[DFT-r2SCAN] Pd₂Ag₃Au₄ in C2/m: elastic constant (C44) = 48.7 GPa, elastic constant (C55) = 31.2 GPa, elastic constant (C66) = 51.4 GPa, elastic constant (C15) = 15.9 GPa, elastic constant (C25) = -3.0 GPa, elastic constant (C35) = -12.1 GPa
[DFT-r2SCAN] Ba2IrAuZn6 in Fm-3m: elastic constant (C11) = 182 GPa, elastic constant (C12) = 10.0 GPa, elastic constant (C44) = 10.6 GPa
[r2SCAN+U] BaMn₃Ti₁₈O₃₈ in P1̄: elastic constant (C11) = 275 GPa, elastic constant (C12) = 120 GPa, elastic constant (C13) = 129 GPa, elastic constant (C22) = 296 GPa, elastic constant (C23) = 129 GPa, elastic constant (C33) = 293 GPa
[r2SCAN+rVV10] orthorhombic SiSe2 in Ibam: elastic constant (C44) = 6.6 GPa, elastic constant (C55) = 0.7 GPa, elastic constant (C66) = 10.7 GPa